{"formula": "Mn-Pd-Pt-Zn compound MnPdPt3Zn3", "sg": "Pmmm", "xc": "DFT (PBEsol)", "energy of mixing from MnPd4Zn3 and MnPt4Zn3 in the Pmmm structure [meV/atom]": -13.46, "Poisson's ratio (Hill average)": 0.328, "longitudinal speed of sound in a polycrystal [km/s]": 4.555, "transverse speed of sound in a polycrystal [km/s]": 2.303, "elastic Debye temperature [K]": 318.9}